[GW (G0W0 from PBE)] ordered InGa₀.₅Al₀.₅O₃ (R3), uniaxial strain ε = +3% along [11-20]: theoretical bandgap energy = 3.5 eV
[DFT-PBE] CuSc2PbO6 (P-6m2): E_f = -1.9 eV per atom
[MACE-MPA-0+D3(BJ) (machine-learned potential)] gadolinium yttrium bromide GdYBr₆, two-dimensional structure, +1% in-plane biaxial strain: elastic strain energy = 0.593 meV per atom, mean in-plane 2D stress (positive = tensile) = 0.167 N/m
[DFT-PBEsol] KLiTa2O6 (R3): lattice parameter a = 5.542 Å, unit cell dimension c = 13.89 Å, mass per unit volume = 6.793 g/cm3, mean nearest-neighbour distance = 2.018 Å
[AM05] ordered Cd₀.₅Zn₀.₅Se (P-4m2), ε_biax = +2% in the (001) plane: me* = 0.07 mₑ
[PBE+D3(BJ)] MoReS₂Te₂ (Pm), P = 8 GPa (remark: doubtful: the average over energy may be far from the value at the Fermi level itself, and can even change the other way): mean density of states in a window of roughly ±0.4 eV centred on EF = 0.240 states/eV per atom
[DFT-PBE] indium copper oxide InCuO (Cmme): mean density of states in a window of roughly ±0.4 eV centred on EF = 0.157 states/eV per atom
[PW91] lithium strontium gallium telluride Li₃SrGaTe₄ (P-43m) (remark: without LO-TO splitting): highest Γ-point phonon frequency = 358 cm-1
[MACE-MPA-0 (machine-learned potential)] lead bismuth tin oxide PbBi₂SnO₆ (R3), ε_biax = -1% in the (10-10) plane: V/N = 16 Å³/atom
[DFT (LDA)] CsCl-type MgPd: mean density of states in a window of roughly ±0.2 eV centred on EF = 0.422 states/eV per atom, free-carrier plasma energy averaged over all directions = 7.649 eV, directionally averaged resistivity–mean free path product = 7.941 10⁻¹⁶ Ω m²
[AM05] strontium magnesium nitride SrMg₂N₂ (P4mm): lowest zone-center optical phonon frequency (negative if imaginary) = 66.87 cm-1
[rSCAN] Al4SbAs3 (P-43m): E_f = -0.5 eV per atom
[DFT (LDA)] gallium aluminum phosphide Ga₂AlP₃ (P3m1), uniaxial strain ε = +1% along [0001]: theoretical lowest direct band-gap energy E_dir = 1.843 eV
[r2SCAN+rVV10] Pb₃S₂Te (Cmcm): V/N = 29 Å³/atom
[DFT-PBE] vanadium oxide VO₂ (P4₂/mnm), with the lattice vectors of TaO₂: total magnetic moment per atom = 0.3 μB/atom
[DFT (LDA)] rock-salt NbC (Fm-3m): bulk modulus B0 = 335 GPa [experiment: bulk modulus = 296 GPa]
[DFT-r2SCAN] ordered Hf₀.₅Zr₀.₅N (C2/m): mean density of states in a window of roughly ±0.2 eV centred on EF = 0.305 states/eV per atom
[RPBE] Pb2FeTaO6 (P4/mmm): E_f = -1.6 eV per atom
[DFT-PBEsol] WTeO₆ (P4/mmm), P = 3 GPa: V/N = 13 Å³/atom
[PBE+D3(BJ)] Sb₂SeTe₂ (R3m), uniaxial strain ε = +1% along [1-100]: elastic strain energy = 0.497 meV per atom, uniaxial stress σ (positive in tension) = 0.542 GPa
[MACE-MPA-0 (machine-learned potential)] Ga₆N₅P (Cm), ε_biax = +4.5% in the (001) plane: elastic strain energy = 31.80 meV per atom, average in-plane normal stress (+ tensile, − compressive) = 8.107 GPa
[Stillinger-Weber (force field)] CdZnS2 (P3m1), -1.5% biaxial strain in the (0001) plane: elastic strain energy = 4.844 meV per atom, average in-plane normal stress (+ tensile, − compressive) = -2.321 GPa
[DFT-HSE06] indium sulfide InS, two-dimensional structure, +2.4% in-plane biaxial strain: theoretical bandgap energy = 2.5 eV
[DFT-r2SCAN] ordered W₀.₂₅Mo₀.₇₅O₃, two-dimensional structure, uniaxially strained in-plane by +1%, normal to a shortest lattice vector: theoretical lowest direct band-gap energy E_dir = 1.263 eV
[DFT-PBEsol] ordered CoSi₀.₂₅Ge₀.₇₅ (R3), ε_biax = +2% in the (0001) plane: elastic strain energy = 10.29 meV per atom, average in-plane normal stress (+ tensile, − compressive) = 7.023 GPa
[SCAN] tantalum oxide Ta₂O₅ (Cmmm): hole conductivity effective mass (directional harmonic mean) = 2.109 mₑ
[DFT (LDA)] TiMoCo2Si2 (Pmc21) (remark: doubtful: it includes the strain energy of another functional's geometry): E_f = -0.8 eV per atom
[DFT-HSE06] Ge13Si3 (P3m1): theoretical bandgap energy = 0.8 eV
[PET-OMat-S+D3(BJ) (machine-learned potential)] ordered Sn₀.₈Ge₀.₂SSe (P3m1): elastic stiffness coefficient c44 = 7.15 GPa
[DFT-PBEsol] Fe3Ni2 (C2/m), -1.2% biaxial strain in the (100) plane: V/N = 11 Å³/atom
[GW (G0W0 from PBE)] HfSnS4 (P3m1): theoretical lowest direct band-gap energy E_dir = 2.659 eV
[DFT-PBEsol] PbSiSb₂ (P3m1): theoretical bandgap energy = 0.0 eV